Calculated properties

1. amorphous SiO$_2$ surface with an OH density of 4.1 nm⁻², reaction O-H* + MoOCl4 → O-MoOCl3* + HCl at a full inhibitor layer of bis(dimethylamino)dimethylsilane (bound by SiMe2(NMe2)2 + H* → SiC4H12N* + C2H7N; 2.1 per nm²), less one molecule per cell,, lateral cell area 1.45 nm², under 10 Pa of gas: transition-state theory on optB88-vdW//r2SCAN+rVV10 (remark: not checked against measurements; one patch of a glass that a learned potential made; the adsorbed precursor is ionized, so this holds only at about one per cell; the reference layer relaxed to a lower form; the slab has a lower form; with estimated vibrations) Arrhenius activation energy of the reaction from the adsorbed state (400 °C) 0.96 eV, log10 of the rate constant of the reaction from the adsorbed state in s⁻¹ (400 °C) 5.8